Crystal, Symmetry, System, measured, Theory, Remark, Conduction band minimum below the vacuum level [eV]
PbMgSeTe(11-20), R3m, 4.3 Å thick, -, DFT (PBE), -, 3.3
Ge₄H, -, two-dimensional structure, -, r2SCAN meta-GGA, -, 4.2
InScO₃(100), C2/m, 17.2 Å thick, -, DFT (PBEsol), -, 4.1
3R-MoSe₂, R3m, "two-dimensional structure, 2L", -, DFT (PBE), doubtful, 4.0
Bi3SbTe6, Cm, "sheet, 1 layer", -, PBE+D4, doubtful, 4.4
ε-GaSe, -, "two-dimensional structure, 2L", GaSe (phase not stated): electron affinity 3.35 eV, HSE06@PBE, -, 3.6
rock-salt RbF(001), Fm-3m, 14.4 Å thick, -, HSE06@PBE, -, 0.7
Hf2SnS3Se3, Cm, "sheet, 2 layers", -, DFT (PBE), doubtful, 5.6